Simulation summary

monoclinic Sr$_{2}$PbSnO$_{6}$ (space group C2/m) by PBE -> average distance from Sr to its 5 nearest neighbors 2.581 Å
orthorhombic Ba$_{2}$Sr$_{2}$BiSb (space group Imm2) by PBEsol -> average distance from Sr to its 5 nearest neighbors 3.600 Å